Formula	System	Method	Remark	E_seg vs. substitutional solute in bulk Ir (E_seg < 0: segregation favored) [eV]
Ti at the fcc Ir Σ9 (114)[1-10] symmetric tilt GB	Ir substitutional site, 0.6 Å off the boundary plane, 1 solute/1.25 nm²	r2SCAN	this method missed its lab check	-0.11